compound; space group; method; real relative permittivity (n² − k²) at 633 nm; dielectric loss factor ε″ at 633 nm wavelength
Ba2FeRhO6; Fm-3m; r2SCAN+U; 3.6; 5.7